Calculated properties

We ran PBEsol on ordered ZnGe0.5Si0.5N2 (Pc) (+2.25% (001) biaxial strain) and found that its electron band mass is 0.24 m_0. When YScTa2O8 (P2) (-0.8% (001) biaxial strain) is calculated with AM05 (remark: doubtful), the electron band mass is 2.89 m_0. When lithium gallium oxide (P4/mmm) (uniaxially strained by +0.8% along [001]) is calculated with PW91, the electron band mass is 0.20 m_0. When KAgAlF5 (Pmmm) is calculated with PBE, the electron band mass is 0.66 m_0. When Ge2N2O (Imm2) (+1.5% uniaxial strain along [010]) is calculated with PBE+D3, the electron band mass is 0.34 m_0. When ordered In0.5Ga0.25Al0.25P (P-4m2) (+1% (001) biaxial strain) is calculated with r²SCAN, the electron band mass is 0.15 m_0. When Al3AsSb2 (I-4m2) is calculated with RPBE, the electron band mass is 0.17 m_0. We ran r2SCAN+D3(BJ) on spinel Y2CdS4 (Fd-3m) (-0.5% biaxial strain in the (001) plane) and found that its electron band mass is 0.26 m_0. When A-type yttrium(III) oxide (P-3m1) (under an applied pressure of 5 GPa) is calculated with PBE+SOC, the electron band mass is 0.81 m_0. When ordered Mg0.4Cd0.2Zn0.4Se (R3m) is calculated with PBEsol, the electron band mass is 0.11 m_0. We ran PBE on ordered AlP0.5As0.25Sb0.25 (R3m) and found that its electron band mass is 0.34 m_0. We ran r²SCAN on SrAl2B2O7 (R32) and found that its electron band mass is 0.54 m_0. When Rb5AgTe3 (P-62m) (under an applied pressure of 2 GPa) is calculated with PBEsol, the electron band mass is 0.23 m_0. When AgCu3O2 (Cmce) (-2% (001) biaxial strain) is calculated with PBE, the electron band mass is 1.29 m_0. We ran PBEsol on Hf3Si3N8 (P-6) and found that its electron band mass is 0.43 m_0. When beta-trisilicon tetranitride (+1% biaxial strain parallel to (10-10), zero out-of-plane strain) is calculated with PBEsol, the electron band mass is 0.50 m_0. Experiment gives Si3N4 (amorphous) an electron mass of 0.5 m_e (film, approximate value).